Computed values

## CH$_2$C(CH)OH* dissociation into CH$_2$COH* and CH* on Ir(111)
harmonic transition-state theory on RPBE//rev-vdW-DF2 results
log10(k$_f$/s⁻¹) at 200 °C: 7.2
log10(k$_f$/s⁻¹) at 300 °C: 8.2
log10(k$_f$/s⁻¹) at 400 °C: 8.9
log10 of the backward rate constant in site⁻¹ s⁻¹ at 300 °C and unit coverages: 3.0

## decomposition of adsorbed SiH$_2$Cl$_2$ to adsorbed SiH$_2$Cl and adsorbed Cl on silicon-terminated CoSi$_2$(111) with 16.1 preadsorbed silicon atoms per square nanometer, 1.12 nm² surface supercell
harmonic transition-state theory on RPBE//rev-vdW-DF2 results
remark: the reactant is unbound in this method, so this means little
log10(k$_f$/s⁻¹) at 200 °C: 1.8
log10(k$_f$/s⁻¹) at 300 °C: 3.6
log10(k$_f$/s⁻¹) at 400 °C: 4.9

## the reaction Mo(CO)6* → Mo(CO)5* + CO* on Mo(110) precovered with 4.6 O per nm², 1.75 nm² cell
harmonic transition-state theory on rev-vdW-DF2 results
remark: this method missed its lab check on clean surfaces' barriers; may be too fast, as any rise to the separated fragments isn't counted
log10(k$_f$/s⁻¹) at 200 °C: 9.2
log10(k$_f$/s⁻¹) at 300 °C: 9.7
log10(k$_f$/s⁻¹) at 400 °C: 10.1
log10 of the reactive sticking coefficient at 300 °C, neglecting site blocking by the layer: 0.0

## the reaction CH3C(CH)CHC(CH)CH3* → CH3C(C)CHC(CH)CH3* + H* on Ru(10-15)
harmonic transition-state theory on r²SCAN+rVV10//rev-vdW-DF2 results
remark: the same calculation in rev-vdW-DF2 missed its lab check on barriers
log10(k$_f$/s⁻¹) at 200 °C: 11.8
log10(k$_f$/s⁻¹) at 300 °C: 12.1
log10(k$_f$/s⁻¹) at 400 °C: 12.3
log10 of the backward rate constant in site⁻¹ s⁻¹ at 300 °C and unit coverages: 2.0

## HN(CH$_3$)$_2$ ligand loss from Ta(HN(CH$_3$)$_2$)(NH)* to give Ta(NH)* and HN(CH$_3$)$_2$* on the N-terminated ε-TaN(10$\bar{1}$1) surface
harmonic transition-state theory on RPBE//rev-vdW-DF2 results
remark: the barrier may be too low, as DFT didn't follow the whole path; the barrier may be far too high, as the path may not begin at the reactant's lowest pose
log10(k$_f$/s⁻¹) at 200 °C: -0.1
log10(k$_f$/s⁻¹) at 300 °C: 2.2
log10(k$_f$/s⁻¹) at 400 °C: 3.8
log10 of the backward rate constant in site⁻¹ s⁻¹ at 300 °C and unit coverages: 0.8

## reaction SiN(CH3)2* → N(CH3)2* + Si* on Si-terminated IrSi(011) (axes b < a < c)
harmonic transition-state theory on RPBE//rev-vdW-DF2 results
log10(k$_f$/s⁻¹) at 200 °C: 12.1
log10(k$_f$/s⁻¹) at 300 °C: 12.3
log10(k$_f$/s⁻¹) at 400 °C: 12.5
log10 of the backward rate constant in site⁻¹ s⁻¹ at 300 °C and unit coverages: 9.2

## reaction CH3CHCHC* → CH2CHCHC* + H* on Si-terminated ZrSi2(021) (axes c < a < b)
harmonic transition-state theory on RPBE//rev-vdW-DF2 results
log10(k$_f$/s⁻¹) at 200 °C: 0.3
log10(k$_f$/s⁻¹) at 300 °C: 2.6
log10(k$_f$/s⁻¹) at 400 °C: 4.2
log10 of the backward rate constant in site⁻¹ s⁻¹ at 300 °C and unit coverages: 0.2

## reaction dmap* + N2H4* → Hdmap* + NH2NH* on Cu(111), Hdmap: 1-dimethylamino-2-propanol, dmap: 1-dimethylamino-2-propoxide
harmonic transition-state theory on r²SCAN+rVV10//rev-vdW-DF2 results
remark: the same calculation in rev-vdW-DF2 missed its lab check on barriers
lg(k$_f$/s⁻¹) at 200 °C, site-normalised, unit coverages: 5.0
lg(k$_f$/s⁻¹) at 300 °C, site-normalised, unit coverages: 6.3
lg(k$_f$/s⁻¹) at 400 °C, site-normalised, unit coverages: 7.2
log10 of the backward rate constant in site⁻¹ s⁻¹ at 300 °C and unit coverages: 10.3

## reaction SiCl2OCH(CH2N(CH3)2)(CH3)* → SiClOCH(CH2N(CH3)2)(CH3)* + Cl* on Ni/Si-terminated NiSi(010) (axes b < a < c)
harmonic transition-state theory on RPBE//rev-vdW-DF2 results
remark: the surface itself rearranges
log10(k$_f$/s⁻¹) at 200 °C: 8.1
log10(k$_f$/s⁻¹) at 300 °C: 9.0
log10(k$_f$/s⁻¹) at 400 °C: 9.7
log10 of the backward rate constant in site⁻¹ s⁻¹ at 300 °C and unit coverages: 10.0

## scission of surface-bound AlH(CH$_2$CHCH$_2$) into surface-bound AlH and CH$_2$CHCH$_2$ on the Al/Co termination of CoAl(110)
harmonic transition-state theory on rev-vdW-DF2 results
remark: this method missed its lab check on barriers; the barrier may be too low, as DFT didn't follow the whole path
log10(k$_f$/s⁻¹) at 200 °C: 3.5
log10(k$_f$/s⁻¹) at 300 °C: 5.3
log10(k$_f$/s⁻¹) at 400 °C: 6.6
log10 of the backward rate constant in site⁻¹ s⁻¹ at 300 °C and unit coverages: 3.9

## the reaction HCl* → Cl* + H* on Si-terminated tetragonal MoSi2(112) precovered with 4.8 Si per nm², 1.24 nm² cell
harmonic transition-state theory on optB88-vdW//rev-vdW-DF2 results
remark: the same calculation in rev-vdW-DF2 missed its lab check on clean surfaces' barriers
log10(k$_f$/s⁻¹) at 200 °C: 10.5
log10(k$_f$/s⁻¹) at 300 °C: 10.7
log10(k$_f$/s⁻¹) at 400 °C: 10.8
base-10 logarithm of the reactive sticking coefficient at 300 °C: -0.4

## bond-breaking step that turns adsorbed CH$_2$CH into adsorbed C$_2$H$_2$ plus hydrogen adatom on Al/Rh-terminated RhAl(110)
harmonic transition-state theory on r²SCAN+rVV10//rev-vdW-DF2 results
remark: the same calculation in rev-vdW-DF2 missed its lab check on barriers
log10(k$_f$/s⁻¹) at 200 °C: 6.6
log10(k$_f$/s⁻¹) at 300 °C: 7.7
log10(k$_f$/s⁻¹) at 400 °C: 8.5
log10 of the backward rate constant in site⁻¹ s⁻¹ at 300 °C and unit coverages: 2.1

## reaction Ti(N(CH3)2)2* + H* → Ti(N(CH3)2)* + HN(CH3)2* on Si/Ti-terminated C54-TiSi2(131) (axes a < b < c)
harmonic transition-state theory on optB88-vdW//rev-vdW-DF2 results
remark: the same calculation in rev-vdW-DF2 missed its lab check on barriers; the saddle has no imaginary mode on a rigid slab; the surface itself rearranges; the saddle is only one stage's, and another may be higher; DFT didn't follow the whole path
lg(k$_f$/s⁻¹) at 200 °C, site-normalised, unit coverages: -4.2
lg(k$_f$/s⁻¹) at 300 °C, site-normalised, unit coverages: -1.3
lg(k$_f$/s⁻¹) at 400 °C, site-normalised, unit coverages: 0.6
log10 of the backward rate constant in site⁻¹ s⁻¹ at 300 °C and unit coverages: 7.4

## reaction Mo((CH3)3CN)2(N(CH3)2)2(NH3)* → Mo((CH3)3CN)2(N(CH3)2)2* + NH3* on Mo/N-terminated β-Mo2N(001)
harmonic transition-state theory on optB88-vdW//rev-vdW-DF2 results
remark: the same calculation in rev-vdW-DF2 missed its lab check on barriers; the program warned about an electronic state
log10(k$_f$/s⁻¹) at 200 °C: 9.9
log10(k$_f$/s⁻¹) at 300 °C: 10.7
log10(k$_f$/s⁻¹) at 400 °C: 11.3
log10 of the backward rate constant in site⁻¹ s⁻¹ at 300 °C and unit coverages: 0.6

## surface reaction CCHCHCHCCH$_2$CH$_2$CHO* + O* ⟶ CCHCHCHCCH$_2$CH$_2$CO* + OH* on the Rh(111) slab
harmonic transition-state theory on RPBE//rev-vdW-DF2 results
lg(k$_f$/s⁻¹) at 200 °C, site-normalised, unit coverages: 5.1
lg(k$_f$/s⁻¹) at 300 °C, site-normalised, unit coverages: 6.6
lg(k$_f$/s⁻¹) at 400 °C, site-normalised, unit coverages: 7.6
log10 of the backward rate constant in site⁻¹ s⁻¹ at 300 °C and unit coverages: 1.8

## bond-breaking step that turns adsorbed Hf(NH)Cl into adsorbed Hf(NH) plus chlorine adatom on Hf/N-terminated HfN(100)
harmonic transition-state theory on r²SCAN+rVV10//rev-vdW-DF2 results
remark: the same calculation in rev-vdW-DF2 missed its lab check on barriers; the program warned about an electronic state
log10(k$_f$/s⁻¹) at 200 °C: 1.5
log10(k$_f$/s⁻¹) at 300 °C: 3.5
log10(k$_f$/s⁻¹) at 400 °C: 4.9
log10 of the backward rate constant in site⁻¹ s⁻¹ at 300 °C and unit coverages: 10.4

## reaction Al(CH3CH(CH2)CH3)3Br* → Al(CH3CH(CH2)CH3)2Br* + CH3CH(CH2)CH3* on Al-terminated γ-TiAl(110)
harmonic transition-state theory on RPBE//rev-vdW-DF2 results
remark: no saddle was found on the path
log10(k$_f$/s⁻¹) at 200 °C: 8.3
log10(k$_f$/s⁻¹) at 300 °C: 9.4
log10(k$_f$/s⁻¹) at 400 °C: 10.1
log10 of the backward rate constant in site⁻¹ s⁻¹ at 300 °C and unit coverages: 7.9

## the reaction CH3C(O)2CHC(CH3)O* → acac* + O* on Co(0001), acac: acetylacetonate
harmonic transition-state theory on RPBE//rev-vdW-DF2 results
log10(k$_f$/s⁻¹) at 200 °C: 11.9
log10(k$_f$/s⁻¹) at 300 °C: 12.1
log10(k$_f$/s⁻¹) at 400 °C: 12.2
log10 of the backward rate constant in site⁻¹ s⁻¹ at 300 °C and unit coverages: 5.1

## surface reaction CH$_3$CH$_2$OH* + Br* ⟶ CH$_3$CH$_2$O* + HBr* on the W(110) slab
harmonic transition-state theory on r²SCAN+rVV10//rev-vdW-DF2 results
remark: the same calculation in rev-vdW-DF2 missed its lab check on barriers
lg(k$_f$/s⁻¹) at 200 °C, site-normalised, unit coverages: -0.9
lg(k$_f$/s⁻¹) at 300 °C, site-normalised, unit coverages: 1.6
lg(k$_f$/s⁻¹) at 400 °C, site-normalised, unit coverages: 3.3
log10 of the backward rate constant in site⁻¹ s⁻¹ at 300 °C and unit coverages: 9.7

## *SiCl$_3$F → *SiCl$_3$ + *F on NiSi$_2$(111) (Si-terminated)
harmonic transition-state theory on rev-vdW-DF2 results
remark: this method missed its lab check on barriers; only an estimate, as no saddle converged
log10(k$_f$/s⁻¹) at 200 °C: 3.7
log10(k$_f$/s⁻¹) at 300 °C: 5.2
log10(k$_f$/s⁻¹) at 400 °C: 6.2
log10 of the backward rate constant in site⁻¹ s⁻¹ at 300 °C and unit coverages: -1.8
base-10 logarithm of the reactive sticking coefficient at 300 °C: -7.9

## bond-breaking step that turns adsorbed HCHO into adsorbed HCO plus hydrogen adatom on Al/Ni-terminated NiAl(110)
harmonic transition-state theory on optB88-vdW//rev-vdW-DF2 results
remark: the same calculation in rev-vdW-DF2 missed its lab check on barriers
log10(k$_f$/s⁻¹) at 200 °C: 5.8
log10(k$_f$/s⁻¹) at 300 °C: 7.2
log10(k$_f$/s⁻¹) at 400 °C: 8.1
log10 of the backward rate constant in site⁻¹ s⁻¹ at 300 °C and unit coverages: 8.5
base-10 logarithm of the reactive sticking coefficient at 300 °C: -0.2

## SiHOH* → OH* + SiH* on Si-terminated Mo$_3$Si(110)
harmonic transition-state theory on RPBE//rev-vdW-DF2 results
log10(k$_f$/s⁻¹) at 200 °C: 6.7
log10(k$_f$/s⁻¹) at 300 °C: 7.7
log10(k$_f$/s⁻¹) at 400 °C: 8.4
log10 of the backward rate constant in site⁻¹ s⁻¹ at 300 °C and unit coverages: 9.5

## HfSi(210) surface reaction CH$_4$* → CH$_3$* + H* (Si-terminated slab, cell edges b < c < a)
harmonic transition-state theory on RPBE//rev-vdW-DF2 results
log10(k$_f$/s⁻¹) at 200 °C: 1.2
log10(k$_f$/s⁻¹) at 300 °C: 3.1
log10(k$_f$/s⁻¹) at 400 °C: 4.5
log10 of the backward rate constant in site⁻¹ s⁻¹ at 300 °C and unit coverages: 11.5
base-10 logarithm of the reactive sticking coefficient at 300 °C: -12.0

## the reaction SiHF2* → SiHF* + F* on Si-terminated TaSi2(10-12)
harmonic transition-state theory on optB88-vdW//rev-vdW-DF2 results
remark: the same calculation in rev-vdW-DF2 missed its lab check on barriers; the surface itself rearranges
log10(k$_f$/s⁻¹) at 200 °C: 10.2
log10(k$_f$/s⁻¹) at 300 °C: 10.6
log10(k$_f$/s⁻¹) at 400 °C: 10.9
log10 of the backward rate constant in site⁻¹ s⁻¹ at 300 °C and unit coverages: 9.8